1. platinum (Fm3̄m), C–vacancy complex: DFT-r2SCAN (remark: not checked against measurements; run without spin, though r2SCAN would give the crystal moments) log₁₀(N_vac/N_host) for a trapped C fraction of 0.5 at T = 100 °C -2.9, log₁₀(N_vac/N_host) for a trapped C fraction of 0.5 at T = 400 °C -1.9, log₁₀(N_vac/N_host) for a trapped C fraction of 0.5 at T = 800 °C -1.5
2. platinum dialuminide (Fm3̄m), one C atom captured by the Al monovacancy: DFT-r2SCAN (remark: not checked against measurements; a lower, broken-up form of the interstitial isn't counted) log₁₀(N_vac/N_host) for a trapped C fraction of 0.5 at T = 100 °C -15.3, log₁₀(N_vac/N_host) for a trapped C fraction of 0.5 at T = 400 °C -8.9, log₁₀(N_vac/N_host) for a trapped C fraction of 0.5 at T = 800 °C -6.0
3. Ni3Al (Pm-3m), C trapped at a vacancy of Ni: PBEsol on rescaled r²SCAN geometries (remark: not checked against measurements; run without spin, though r2SCAN would give the crystal moments) log₁₀(N_vac/N_host) for a trapped C fraction of 0.5 at T = 100 °C -2.5, log₁₀(N_vac/N_host) for a trapped C fraction of 0.5 at T = 400 °C -1.8, log₁₀(N_vac/N_host) for a trapped C fraction of 0.5 at T = 800 °C -1.5
4. copper dialuminide (I4/mcm), one C atom captured by the Al monovacancy: RPBE on rescaled r²SCAN geometries (remark: not checked against measurements) log₁₀(N_vac/N_host) for a trapped C fraction of 0.5 at T = 100 °C -4.3, log₁₀(N_vac/N_host) for a trapped C fraction of 0.5 at T = 400 °C -2.7, log₁₀(N_vac/N_host) for a trapped C fraction of 0.5 at T = 800 °C -2.0
5. Ir (Fm-3m), C trapped at a vacancy: r²SCAN+rVV10 on rescaled r²SCAN geometries (remark: not checked against measurements) log₁₀(N_vac/N_host) for a trapped C fraction of 0.5 at T = 100 °C -16.5, log₁₀(N_vac/N_host) for a trapped C fraction of 0.5 at T = 400 °C -9.5, log₁₀(N_vac/N_host) for a trapped C fraction of 0.5 at T = 800 °C -6.2
6. cobalt monosilicide (P2₁3), one C atom captured by the Co monovacancy: RPBE on rescaled r²SCAN geometries (remark: not checked against measurements) log₁₀(N_vac/N_host) for a trapped C fraction of 0.5 at T = 100 °C -9.0, log₁₀(N_vac/N_host) for a trapped C fraction of 0.5 at T = 400 °C -5.2, log₁₀(N_vac/N_host) for a trapped C fraction of 0.5 at T = 800 °C -3.5
7. zirconium nitride (Fm3̄m), one C atom captured by the N monovacancy: DFT-r2SCAN (remark: not checked against measurements) log₁₀(N_vac/N_host) for a trapped C fraction of 0.5 at T = 100 °C -80.7, log₁₀(N_vac/N_host) for a trapped C fraction of 0.5 at T = 400 °C -44.5, log₁₀(N_vac/N_host) for a trapped C fraction of 0.5 at T = 800 °C -27.7